formula	system	method	net spin on all the Mg atoms [electrons]	net spin on all the O atoms [electrons]	net spin on all the Rh atoms [electrons]
rock-salt MgO	Rh substituting for Mg, charge 0, spin 1/2, about D4h symmetry	DFT-HSE06	0.01	0.21	0.78